fluorite CaF2, silicon at the calcium position; DD-RSH-CAM (remark: this charge state isn't settled); Si–F nearest-neighbour bond length for charge +2 1.64 Å; silicon displacement from the lattice site in the +2 charge state 0.57 Å; Si–F nearest-neighbour bond length for charge 0 1.85 Å; silicon displacement from the lattice site in the 0 charge state 0.53 Å; Si–F nearest-neighbour bond length for charge -1 1.76 Å; silicon displacement from the lattice site in the -1 charge state 0.89 Å